monoclinic HfO2 (P21/c), Nb on Hf's site next to S on O's site, charge 0, spin 1/2, on the O site with 3 Hf at a mean 2.08 Å, about C1 symmetry, nucleus: S with 1 Nb at 2.31 Å and 2 Hf at 2.38 to 2.53 Å, part of the defect, 2.31 Å from the atom with the most spin by DD-PBE0 on HSE06 geometries (remark: the sign means little, as η is near 1) -> ³³S quadrupolar coupling constant C_Q -7.33 MHz
monoclinic Ga2O3, S_O center, charge +1, spin 1/2, on the O site with 3 Ga at a mean 1.91 Å, about C1 symmetry, nucleus: S with 3 Ga at 2.22 to 2.46 Å and 1 O at 2.54 Å, part of the defect and with the most spin by hybrid DFT (HSE06) (remark: this charge is never the stable one) -> ³³S quadrupolar coupling constant C_Q -32.0 MHz, quadrupolar asymmetry parameter η_Q 0.35, spin-up minus spin-down electron count in the atom's Voronoi cell 0.564 electrons, s-orbital spin population in the atom's PAW sphere 0.021 electrons, site-projected net spin of p character (PAW sphere) 0.367 electrons, integrated d spin density inside the atomic PAW sphere 0.001 electrons
2H-AlN, (Zn_Al + S_N) complex, charge +1, spin 1/2, about Cs symmetry, nucleus: S with 3 Al at 2.19 to 2.27 Å and 1 Zn at 2.23 Å, part of the defect, 3.22 Å from the atom with the most spin by hybrid DFT (HSE06) -> ³³S quadrupolar coupling constant C_Q -3.81 MHz, quadrupolar asymmetry parameter η_Q 0.08, spin-up minus spin-down electron count in the atom's Voronoi cell 0.045 electrons, s-orbital spin population in the atom's PAW sphere 0.001 electrons, site-projected net spin of p character (PAW sphere) 0.033 electrons
zinc-blende Si0.5Ge0.5 (F-43m), S_Si center, an ordered alloy, charge +1, spin 1/2, about Td symmetry, nucleus: S with 4 Ge at 2.51 Å, part of the defect, 2.51 Å from the atom with the most spin by r2SCAN on HSE06 geometries -> ³³S quadrupolar coupling constant C_Q 0.00 MHz, spin-up minus spin-down electron count in the atom's Voronoi cell 0.047 electrons